Calculated properties

CH3CH(CH3)NCHCHNC(CH2)CH3 adsorbed on Ni-terminated δ-Ni2Si(100) (axes b < a < c)
functional: r2SCAN+rVV10//rev-vdW-DF2
remark: the same calculation in rev-vdW-DF2 missed its lab check on binding energies
adsorption Gibbs free energy ΔG_ads(T, p) at T = 200 °C and p = 10 Pa, harmonic approximation: -1.88 eV
adsorption Gibbs free energy ΔG_ads(T, p) at T = 300 °C and p = 10 Pa, harmonic approximation: -1.53 eV
adsorption Gibbs free energy ΔG_ads(T, p) at T = 400 °C and p = 10 Pa, harmonic approximation: -1.18 eV

HF on Al/Rh-terminated RhAl(110)
functional: optB88-vdW//rev-vdW-DF2
remark: the same calculation in rev-vdW-DF2 missed its lab check on binding energies
adsorption Gibbs free energy ΔG_ads(T, p) at T = 200 °C and p = 10 Pa, harmonic approximation: 0.65 eV
adsorption Gibbs free energy ΔG_ads(T, p) at T = 300 °C and p = 10 Pa, harmonic approximation: 0.83 eV
adsorption Gibbs free energy ΔG_ads(T, p) at T = 400 °C and p = 10 Pa, harmonic approximation: 1.01 eV

CpH* on Ru(10-15)
functional: optB88-vdW//rev-vdW-DF2
remark: the same calculation in rev-vdW-DF2 missed its lab check on binding energies
adsorption Gibbs free energy ΔG_ads(T, p) at T = 200 °C and p = 10 Pa, harmonic approximation: -1.43 eV
adsorption Gibbs free energy ΔG_ads(T, p) at T = 300 °C and p = 10 Pa, harmonic approximation: -1.16 eV
adsorption Gibbs free energy ΔG_ads(T, p) at T = 400 °C and p = 10 Pa, harmonic approximation: -0.89 eV

PH3 adsorbed on Ni/Si-terminated NiSi(111)
functional: r2SCAN+rVV10//rev-vdW-DF2
remark: the same calculation in rev-vdW-DF2 missed its lab check on binding energies
adsorption Gibbs free energy ΔG_ads(T, p) at T = 200 °C and p = 10 Pa, harmonic approximation: 0.24 eV
adsorption Gibbs free energy ΔG_ads(T, p) at T = 300 °C and p = 10 Pa, harmonic approximation: 0.47 eV
adsorption Gibbs free energy ΔG_ads(T, p) at T = 400 °C and p = 10 Pa, harmonic approximation: 0.69 eV

surface-bound PF3 on silicon-terminated CoSi2(111)
functional: rev-vdW-DF2
remark: this method missed its lab check on binding energies
adsorption Gibbs free energy ΔG_ads(T, p) at T = 200 °C and p = 10 Pa, harmonic approximation: 0.08 eV
adsorption Gibbs free energy ΔG_ads(T, p) at T = 300 °C and p = 10 Pa, harmonic approximation: 0.34 eV
adsorption Gibbs free energy ΔG_ads(T, p) at T = 400 °C and p = 10 Pa, harmonic approximation: 0.59 eV

surface-bound H2O on silicon-terminated NbSi2(10-12)
functional: rev-vdW-DF2
remark: this method missed its lab check on binding energies
adsorption Gibbs free energy ΔG_ads(T, p) at T = 200 °C and p = 10 Pa, harmonic approximation: 0.59 eV
adsorption Gibbs free energy ΔG_ads(T, p) at T = 300 °C and p = 10 Pa, harmonic approximation: 0.80 eV
adsorption Gibbs free energy ΔG_ads(T, p) at T = 400 °C and p = 10 Pa, harmonic approximation: 1.00 eV

Mo(110) with adsorbed CH3CHCHC(CH3)O
functional: RPBE//rev-vdW-DF2
remark: the same calculation in rev-vdW-DF2 missed its lab check on binding energies
adsorption Gibbs free energy ΔG_ads(T, p) at T = 200 °C and p = 10 Pa, harmonic approximation: 0.16 eV
adsorption Gibbs free energy ΔG_ads(T, p) at T = 300 °C and p = 10 Pa, harmonic approximation: 0.48 eV
adsorption Gibbs free energy ΔG_ads(T, p) at T = 400 °C and p = 10 Pa, harmonic approximation: 0.79 eV

surface-bound Al(C2H5)Cl2 on aluminum-terminated Al3Ti(110)
functional: RPBE//rev-vdW-DF2
remark: the same calculation in rev-vdW-DF2 missed its lab check on binding energies
adsorption Gibbs free energy ΔG_ads(T, p) at T = 200 °C and p = 10 Pa, harmonic approximation: 0.49 eV
adsorption Gibbs free energy ΔG_ads(T, p) at T = 300 °C and p = 10 Pa, harmonic approximation: 0.76 eV
adsorption Gibbs free energy ΔG_ads(T, p) at T = 400 °C and p = 10 Pa, harmonic approximation: 1.03 eV

Ir(111) with adsorbed IrCl(CO)3
functional: optB88-vdW//rev-vdW-DF2
remark: the same calculation in rev-vdW-DF2 missed its lab check on binding energies
adsorption Gibbs free energy ΔG_ads(T, p) at T = 200 °C and p = 10 Pa, harmonic approximation: -1.81 eV
adsorption Gibbs free energy ΔG_ads(T, p) at T = 300 °C and p = 10 Pa, harmonic approximation: -1.52 eV
adsorption Gibbs free energy ΔG_ads(T, p) at T = 400 °C and p = 10 Pa, harmonic approximation: -1.23 eV

SiCl2 adsorbed at the Si-terminated (011) face of MnP-structured RhSi, with axes b < a < c
functional: optB88-vdW//rev-vdW-DF2
remark: the same calculation in rev-vdW-DF2 missed its lab check on binding energies
adsorption Gibbs free energy ΔG_ads(T, p) at T = 200 °C and p = 10 Pa, harmonic approximation: -1.34 eV
adsorption Gibbs free energy ΔG_ads(T, p) at T = 300 °C and p = 10 Pa, harmonic approximation: -1.08 eV
adsorption Gibbs free energy ΔG_ads(T, p) at T = 400 °C and p = 10 Pa, harmonic approximation: -0.83 eV

SiClI3 adsorbed on Si-terminated ZrSi2(021) (axes c < a < b)
functional: rev-vdW-DF2
remark: this method missed its lab check on binding energies; some starts fell apart, so it may be short-lived
adsorption Gibbs free energy ΔG_ads(T, p) at T = 200 °C and p = 10 Pa, harmonic approximation: 0.36 eV
adsorption Gibbs free energy ΔG_ads(T, p) at T = 300 °C and p = 10 Pa, harmonic approximation: 0.61 eV
adsorption Gibbs free energy ΔG_ads(T, p) at T = 400 °C and p = 10 Pa, harmonic approximation: 0.86 eV

adsorbed SiCl3N(CH3)2 on the silicon-terminated (210) surface of TiSi (indexed with b < c < a)
functional: optB88-vdW//rev-vdW-DF2
remark: the same calculation in rev-vdW-DF2 missed its lab check on binding energies
adsorption Gibbs free energy ΔG_ads(T, p) at T = 200 °C and p = 10 Pa, harmonic approximation: 0.34 eV
adsorption Gibbs free energy ΔG_ads(T, p) at T = 300 °C and p = 10 Pa, harmonic approximation: 0.61 eV
adsorption Gibbs free energy ΔG_ads(T, p) at T = 400 °C and p = 10 Pa, harmonic approximation: 0.87 eV

surface-bound C2H4 on silicon-terminated NiSi2(111)
functional: optB88-vdW//rev-vdW-DF2
remark: the same calculation in rev-vdW-DF2 missed its lab check on binding energies
adsorption Gibbs free energy ΔG_ads(T, p) at T = 200 °C and p = 10 Pa, harmonic approximation: 0.11 eV
adsorption Gibbs free energy ΔG_ads(T, p) at T = 300 °C and p = 10 Pa, harmonic approximation: 0.36 eV
adsorption Gibbs free energy ΔG_ads(T, p) at T = 400 °C and p = 10 Pa, harmonic approximation: 0.61 eV

MoCl3 adsorbate on the mixed molybdenum/nitrogen termination of beta-Mo2N(001)
functional: RPBE//rev-vdW-DF2
remark: the same calculation in rev-vdW-DF2 missed its lab check on binding energies; some starts fell apart, so it may be short-lived
adsorption Gibbs free energy ΔG_ads(T, p) at T = 200 °C and p = 10 Pa, harmonic approximation: -1.93 eV
adsorption Gibbs free energy ΔG_ads(T, p) at T = 300 °C and p = 10 Pa, harmonic approximation: -1.64 eV
adsorption Gibbs free energy ΔG_ads(T, p) at T = 400 °C and p = 10 Pa, harmonic approximation: -1.35 eV

Ni(111) with adsorbed AlHCl2
functional: optB88-vdW//rev-vdW-DF2
remark: the same calculation in rev-vdW-DF2 missed its lab check on binding energies; some starts fell apart, so it may be short-lived
adsorption Gibbs free energy ΔG_ads(T, p) at T = 200 °C and p = 10 Pa, harmonic approximation: -0.49 eV
adsorption Gibbs free energy ΔG_ads(T, p) at T = 300 °C and p = 10 Pa, harmonic approximation: -0.24 eV
adsorption Gibbs free energy ΔG_ads(T, p) at T = 400 °C and p = 10 Pa, harmonic approximation: 0.00 eV

MoF4 adsorbate on the Si termination of hexagonal MoSi2(10-11)
functional: rev-vdW-DF2
remark: this method missed its lab check on binding energies; the surface itself rearranges
adsorption Gibbs free energy ΔG_ads(T, p) at T = 200 °C and p = 10 Pa, harmonic approximation: -1.12 eV
adsorption Gibbs free energy ΔG_ads(T, p) at T = 300 °C and p = 10 Pa, harmonic approximation: -0.81 eV
adsorption Gibbs free energy ΔG_ads(T, p) at T = 400 °C and p = 10 Pa, harmonic approximation: -0.50 eV